optB88-vdW//rev-vdW-DF2 predicts that an adlayer of dmbd on Ru(10-15) (1.35 nm² cell, dmbd: 2,3-dimethylbutadiene) (remark: not checked against measurements) has a ΔE_ads per adsorbate (mean, 0.7 nm^-2, negative = exothermic) of -3.10 eV, a ΔE_ads per adsorbate (mean, 1.5 nm^-2, negative = exothermic) of -2.98 eV, a ΔE_ads per adsorbate (mean, 2.2 nm^-2, negative = exothermic) of -2.50 eV and a ΔE_ads per adsorbate (mean, 3.0 nm^-2, negative = exothermic) of -2.22 eV.